Simulation summary

Compound	Functional	Remark	Result
hexagonal sodium phosphide (0001) grown on hexagonal silver cobalt oxide (0001)	r²SCAN+rVV10	-	work of separation W_sep 2.66 J m-2; shortest film–substrate distance 2.20 Å; interfacial dipole -1.87 eV
tetragonal titanium hydride (101) grown on fcc gold (100)	r²SCAN+rVV10	-	work of separation W_sep 2.24 J m-2; shortest film–substrate distance 2.42 Å; contact potential V_c -1.03 eV
cubic yttrium dihydride (111) grown on cubic gallium nitride (110), coincidence cell 2	r²SCAN+rVV10	this method failed a lab check: work of separation	work of separation W_sep 2.07 J m-2
Ga(010) on YOF(0001) (rhombohedral oxyfluoride structure)	r²SCAN+rVV10	this method failed a lab check: a work of adhesion's change between two substrates	work of separation W_sep 0.320 J m-2; interfacial work of adhesion (bounded above by 2γ of the metal) 0.320 J m-2; contact angle θ 139 degrees